First-principles data

* gallium germanide Ga3Ge2 (#166): hybrid DFT (HSE06) (remark: doubtful: it relaxed to a cell whose proportions differ from the given one's by over 8%) theoretical electronic band gap 0.0 eV
* Li3AsSSe3 (#9): DFT (r2SCAN) theoretical electronic band gap 0.0 eV
* ZrHfSnS6 (P3m1): hybrid DFT (HSE06) theoretical electronic band gap 1.8 eV
* Li2CoCrO4 (C2/m), +1.5% uniaxial strain along [001], other dimensions held: DFT (PBEsol) theoretical electronic band gap 0.7 eV
* Ti8Ir3Cu5 intermetallic (#99), on the lattice of Ti8Co3Cu5: mBEEF theoretical electronic band gap 0.0 eV
* Co2Pd2Ni3 intermetallic (#8), +1.5% shear strain between [010] and [100]: hybrid DFT (HSE06) theoretical electronic band gap 0.0 eV
* MnMg2PN4 (#42): HISS theoretical electronic band gap 1.6 eV
* MgTaRh2 (Fm-3m): r²SCAN+SOC theoretical electronic band gap 0.0 eV
* Ag2Al3 (P-3m1): rMS-RPBEl theoretical electronic band gap 0.0 eV
* orthorhombic SnAg3: HSE12s theoretical electronic band gap 0.0 eV [experiment: band gap = 0 eV (a metal, no gap)]
* TaRh6Al5 intermetallic (#65): hybrid DFT (HSE06) theoretical electronic band gap 0.0 eV
* C28H24N2O4S4 (P-1), at 1 GPa: HSEsol theoretical electronic band gap 1.6 eV
* Pb4H8N2S2 (C2/c), on the lattice of Sn4H8N2S2: hybrid DFT (HSE06) theoretical electronic band gap 2.3 eV
* bismuth niobium oxide Bi3NbO7 (#20), +0.8% biaxial strain in the (010) plane: evGW0@r²SCAN theoretical electronic band gap 3.0 eV
* C2H6Br5SeTa (#36): MS1 theoretical electronic band gap 2.2 eV
* MnFe3Co2Ni2 intermetallic (#38), at 20 GPa: optPBE-vdW theoretical electronic band gap 0.0 eV